First-principles data

K$_{3}$ReCl$_{2}$F$_{6}$ in C2/m
functional: r2SCAN
magnetic moment: 0.17 μB/atom